Simulation summary

When a (11-20)-oriented surface of rhombohedral AlBSb2 [R3m, no. 160] (4.0 Å film) is calculated with WC, the valence band maximum below the vacuum level is 5.2 eV.

We ran PBEsol on the (0001) surface of ilmenite NiTiO3 [R-3] (13.6 Å film) and found that its work function φ is 6.8 eV.

We ran HSE06@PBE on monoclinic NaSb [P2_1/c, no. 14] and found that its calculated lowest direct band-gap energy E_dir is 0.981 eV. Experiment gives it a band gap of 0.82 eV.

When Al3As2P [Cmc21] is calculated with PBE, the hole effective mass mh* harmonically averaged over directions is 0.330 m₀, the VRH shear modulus G is 40.60 GPa, the aggregate Young's modulus Y (VRH) is 102.6 GPa, the highest zone-center phonon frequency of the computed cell is 411.3 cm-1 and the energy relative to the composition-weighted average of AlP and AlAs in their P63mc forms is 2.638 meV atom⁻¹.

When a neutral N vacancy (next to 5 Hf and 1 Zr) in Hf3Zr2N5 [C2/m] (30-atom cell) is calculated with PBE, the average DOS within approximately ±0.4 eV of the Fermi level is 0.339 states/eV per atom.

We ran PBE on a neutral missing As atom (v_As) in orthorhombic ordered AlP0.75As0.25 [Amm2, no. 38] (under -1% of biaxial strain in the (001) plane, 32-atom cell) and found that its net μ_spin per cell is 0.984 μB and its largest local spin magnetic moment μ_spin is 0.060 μB.

We ran r2SCAN on rhombohedral Cs6OBrCl3 [R-3c, no. 167] and found that its enthalpy of formation is -1.9 eV/atom.

When tetragonal CuSnO2 [P4mm, no. 99] is calculated with rev-vdW-DF2 (remark: doubtful), the average DOS within approximately ±0.4 eV of the Fermi level is 0.382 states/eV per atom.

We ran PBE on a (110)-oriented surface of tetragonal Fe4Ni [I4/m, no. 87] (4.5 Å film) and found that its average distance from each atom to its closest neighbor is 2.408 Å, its slab thickness d between the centres of the outermost atoms is 3.455 Å and its separation of the closest pair of atoms is 2.404 Å.

When a neutral missing Cu atom (v_Cu) in tetragonal WMoCuAl5 [P4/mmm, no. 123] (32-atom cell, from the pure elements) is calculated with PET-OMAD-S (machine-learned potential), the formation enthalpy is 1.5 eV.

When a (100)-oriented surface of orthorhombic BiTaTe4 [Pmn2_1, no. 31] (7.8 Å film) is calculated with PBEsol, the CBM depth below vacuum is 4.3 eV.

We ran HSE06 on a sheet of Ge2SiH (with F for the outermost H) and found that its calculated band gap Eg is 1.4 eV.